AlCr8 [I4/mmm, #139], -0.5% uniaxial deformation along [001]
functional: PET-OMat-S (machine-learned potential)
mean atomic volume: 12 Å^3/atom

FeCrW [Imma, #74]
functional: PET-OMat-S (machine-learned potential)
arithmetic mean of the Voigt and Reuss shear moduli: 92.51 GPa
E_VRH: 245.9 GPa
νH: 0.329
longitudinal sound speed in the polycrystalline material: 5.321 km s⁻¹
speed of sound (shear waves, polycrystal): 2.687 km s⁻¹
θD from elastic constants: 385.4 K

IrLaMgGe2 [C2, #5]
functional: HSE06
remark: doubtful: it includes the strain energy of another functional's geometry
energy relative to the I-4m2 ordering: 5.626 meV atom⁻¹

Al2W5Ti [P-4m2, #115]
functional: HSE06
mean density of states in a window of roughly ±0.2 eV centred on EF: 0.327 states/eV per atom
arithmetic mean of the Voigt and Reuss shear moduli: 129.6 GPa
E_VRH: 330.6 GPa
C11: 492.5 GPa
C12: 118.8 GPa
C13: 128.9 GPa

SnPbMgTe3 [P3m1, #156]
functional: MACE-MPA-0 (machine-learned potential)
C44: 29.58 GPa
νH: 0.277
longitudinal sound speed in the polycrystalline material: 3.273 km s⁻¹
speed of sound (shear waves, polycrystal): 1.819 km s⁻¹
θD from elastic constants: 190.5 K

AgMgCl3 [R-3, #148]
functional: PET-OMAD-S (machine-learned potential)
arithmetic mean of the Voigt and Reuss shear moduli: 7.96 GPa
E_VRH: 22.51 GPa
C11: 66.48 GPa
C12: 39.75 GPa
C13: 34.47 GPa
C33: 51.82 GPa

ilmenite-type ZnSiO3 [R-3], +3.6% uniaxial strain along [0001]
functional: HSE06
theoretical minimum direct band gap: 5.663 eV
E_strained − E_unstrained: 9.707 meV atom⁻¹
uniaxial normal stress (compression negative): 9.359 GPa

IrCo4Ni3 [C2/m]
functional: SevenNet-l3i5 (machine-learned potential)
bulk modulus: 228 GPa